First-principles data

α-cristobalite SiO2(101) with 4.9 single silanols per nm², gain peak (mostly the O-H stretch of hydrogen-bonded OH bonded to Si) in the infrared difference spectrum (after less before, reacting groups only, field normal to the surface, 20 cm-1 line width) of the step Hf-O-H* + Ti(OMe)4 → Hf-O-Ti(OMe)3* + MeOH (earlier: HfCl4 binds at O-H and loses Cl as HCl, then H2O replaces the grafted group's Cl with OH, releasing HCl (three times)), 1.6 nm² cell | r2SCAN+rVV10 (remark: such values missed their lab check in r2SCAN+rVV10; the product may have lower forms) | ω<sub>harm</sub>: 3090 cm⁻¹